r²SCAN run on Mg2MnPd5 [Pbam], (201) surface finished: adsorption energy of whole H2S in r2SCAN = -0.47 eV
r²SCAN run on orthorhombic palladium monogermanide(011) finished: adsorption energy of whole H2S in r2SCAN = -0.28 eV
r²SCAN run on Nb2Ni3Ga [P63/mmc], (11-20) surface finished: adsorption energy of whole H2S in r2SCAN = -0.99 eV
r²SCAN run on diplatinum silicide(101) [I4/mmm] finished: adsorption energy of whole H2S in r2SCAN = -0.66 eV